DFT results

With r2SCAN, we obtain for an In atom (with a share of the trapped electrons; neighbours O at 2.13 and 2.19 Å; nearest metal Zn at 3.25 Å; 3.08 Å from the defect) at an O vacancy holding one H (charge -1; as H on metal; the missing O was bonded to 2 In and 1 Ga; nearest metals Ga at 1.9 Å, In at 2.0 Å, In at 3.1 Å, Zn at 3.1 Å and In at 3.8 Å) in low-density non-crystalline InGaZnO4 (mass density 4.75 g/cm³) (remark: such values missed their lab check, which had only other elements; a learned potential made the glass; it may ionize in a larger cell; metals trap two of the electrons, and in HSE06 such forms are almost never as stable as charge +1) a nuclear quadrupole interaction constant C_Q(¹¹⁵In) of 454 MHz and an electric-field-gradient (EFG) asymmetry η of 0.66.
With r2SCAN, we obtain for an In atom (bonded to 5 O; to 6 O without the defect; 2.37 Å from the defect) at an O vacancy holding one H (charge +1; as H on metal; the missing O was bonded to 4 In; nearest metals In at 2.0 Å, In at 2.1 Å, In at 2.4 Å, In at 2.4 Å and In at 3.7 Å) in In2O3 in the amorphous state (remark: such values missed their lab check, which had only other elements; a learned potential made the glass) a nuclear quadrupole interaction constant C_Q(¹¹⁵In) of -123 MHz and an electric-field-gradient (EFG) asymmetry η of 0.73.